Simulation summary

Crystal; Space group; System; Method; Remark; Result; lab value
BaSn3O4; R-3m, no. 166; -; r2SCAN; -; net spin moment 0.00 Bohr magnetons per atom; -
wurtzite AlN; -; -; an optimally tuned hybrid; -; theoretical VBM–CBM gap 6.51 eV; band gap 6.0 eV (wurtzite, 300 K)
MgV4O10; P-1, no. 2; -; r2SCAN+U; -; formation energy -2.50 eV atom⁻¹; -
SrWN3; P1; neutral W vacancy, W-rich; r2SCAN+rVV10; -; defect formation energy 3.56 eV; -
orthorhombic perovskite CaRuO3; -; -; r2SCAN; -; formation energy -2.08 eV atom⁻¹; -
Sr3CaN2I2(31-1); Cm, no. 8; -; DD-RSH-CAM, as a correction to r2SCAN; -; "EA (DD-RSH-CAM) 1.20 eV; DD-RSH-CAM ionization potential of the most stable surface 4.67 eV"; -
LaMg5Ir2; Immm, no. 71; -; r2SCAN; -; "ρ 6.31 g/cm³; ΔE vs. competing phases 13 meV/atom; E_coh per atom 3.76 eV atom⁻¹; DOS(EF) 0.39 per eV per atom"; -
Rb2HfSe3; Cmcm; neutral Se vacancy, Se-rich; r2SCAN+rVV10; -; defect formation energy 4.07 eV; -
c-Zr3N4; I-43d; (110) surface; r2SCAN; -; surface energy 2.23 J/m^2; -
Sc5W2C7(100); Cmmm, no. 65; -; r2SCAN+rVV10; -; WF 3.72 eV; -
SbTe2; P21/m; -; r2SCAN+D4; -; "ρ 5.87 g/cm³; ΔE vs. competing phases 53 meV/atom; DOS(EF) 0.03 per eV per atom"; -
Ba3Zn2In3; Cmcm, no. 63; -; r2SCAN+rVV10; -; "elongation ratio of the Wulff shape 1.05; flatness of the Wulff construction 1.292; proportion of the equilibrium particle surface occupied by the dominant facet type 30 %; Wulff-shape surface energy Σγ_hkl A_hkl/ΣA_hkl 0.64 J/m^2; energy of formation of a 5 nm nanocrystal -0.284 eV atom⁻¹; particle sphericity from the Wulff construction 0.91"; -
ZnP2; P41212, no. 92; -; r2SCAN; -; "ρ 3.59 g/cm³; ΔE vs. competing phases -122 meV/atom; E_coh per atom 3.08 eV atom⁻¹"; density 3.51 g/cm³ (tetragonal)
Hf12Sn3TcO32; C2, no. 5; -; PBE0; -; "ρ 8.88 g/cm³; ΔE vs. competing phases 36 meV/atom"; -
CdZn2Te2Se; Cmc21, no. 36; -; HSE06; -; theoretical VBM–CBM gap 2.01 eV; -
Al2ZrO5; Cmcm; -; r2SCAN; -; atomic volume 11.2 A^3/atom; -
Sc2Br3(001); C2/m, no. 12; -; r2SCAN+rVV10; about 0.7 eV less on a face of like energy; "electron affinity (semilocal DFT) 4.13 eV; ionization potential (semilocal DFT) 4.79 eV"; -
KSbO3; Fd-3m, no. 227; -; r2SCAN+rVV10; -; "modulus of rigidity 84 GPa; Young's modulus of elasticity 208 GPa"; -
Y15TiO16(O2)8(001); Cm, no. 8; -; r2SCAN; -; surface energy 0.87 J/m^2; -
LiMo3O8; C2/m, no. 12; -; r2SCAN; -; "maximum atomic magnetic moment μ_max 1.47 μB; saturation magnetization 0.00 T; energy change from FM to the most stable non-FM ordering -26 meV per magnetic atom"; -
Y2O2(O2); C2/m; neutral Y vacancy, Y-rich; r2SCAN; -; defect formation energy 13.80 eV; -
SrCuO2(O2); P-1, no. 2; -; r2SCAN+U+rVV10; -; "maximum atomic magnetic moment μ_max 0.28 μB; saturation magnetization 0.00 T; energy change from FM to the most stable non-FM ordering -42 meV per magnetic atom"; -
Ca3YIn4; P4/mmm, no. 123; -; r2SCAN; -; atomic volume 27.8 A^3/atom; -
Ti8O13(11-23); R-3, no. 148; -; r2SCAN; -; E_vac − E_VBM 3.70 eV; -
CdAlAsSe; Pca21, no. 29; -; HSE06+D3; -; net spin moment 0.00 Bohr magnetons per atom; -
Lu2Sn2O7; Fd-3m; -; r2SCAN+rVV10; -; theoretical VBM–CBM gap 3.47 eV; -
CaNbB4; P6/mmm, no. 191; H interstitial defect; r2SCAN; in a cell of 18 atoms; "binding energy Eb of one inserted H atom -0.39 eV; effective volume of one added hydrogen atom 2.0 Å^3"; -
Cd3BeS4; Pmn21, no. 31; -; r2SCAN+rVV10; -; "Wulff-shape surface energy Σγ_hkl A_hkl/ΣA_hkl 0.656 J/m^2; proportion of the equilibrium particle surface occupied by the dominant facet type 24 %; flatness of the Wulff construction 1.01; energy of formation of a 5 nm nanocrystal -0.768 eV atom⁻¹"; -
TiRh3Zn2; Cmmm, no. 65; -; r2SCAN+rVV10; -; "modulus of rigidity 90 GPa; Young's modulus of elasticity 236 GPa"; -
Gd7Ti8O26; P1, no. 1; -; r2SCAN+U; -; "modulus of rigidity 67 GPa; Young's modulus of elasticity 172 GPa"; -
NbO2; P21/c, no. 14; -; DD-r2SCANH with spin-orbit coupling; -; theoretical VBM–CBM gap 1.01 eV; NbO2 (I41/a): band gap 0.88 eV
KLi2PS4; I-42m, no. 121; -; r2SCAN+rVV10; -; formation energy -1.14 eV atom⁻¹; -